Computed values

Compound & Symmetry & System & Theory & Remark & Result \\
\hline
AgZn5Ga4 & R-3m & - & hybrid DFT (HSE06) & - & calculated energy gap 0.00 eV \\
C14H6Mn2O6 & P-1 & under 1.5 GPa pressure & r²SCAN+D3(BJ) & doubtful & effective mass of electrons 6.01 mₑ \\
C10H10Cl2CdN6O2 & P-1 & - & rVV10 & doubtful & mh* (harmonic average over directions) 2.717 mₑ \\
Li4NI & P4/nmm & - & rev-vdW-DF2 & without LO-TO splitting & highest Γ-point phonon frequency 712 cm⁻¹ \\
Cu2In2S3Te & C2 & - & MACE-MPA-0+D3(BJ) (machine-learned potential) & - & lowest zone-centre optic mode frequency (negative when imaginary) 60.79 cm⁻¹ \\
Al3N2Sb & Immm & - & DFT (r2SCAN) & - & ρ_calc 4.287 g cm⁻³; average nearest-neighbor distance 2.051 Å; lattice parameter a 2.866 Å; length of lattice vector b 6.175 Å; unit-cell edge length c 10.10 Å; average N-site bond length (6 nearest neighbors) 2.241 Å \\
LuBiO4 & P2_1/c & -1% [001] uniaxial strain & hybrid DFT (HSE06) & - & longest center-to-vertex distance in the Bi coordination polyhedron 2.114 Å \\
Li2WF6 & P312 & - & MS-B86bl & doubtful: it relaxed to a cell whose proportions differ from the given one's by over 8% & cell volume per atom 12.1 Å3/atom \\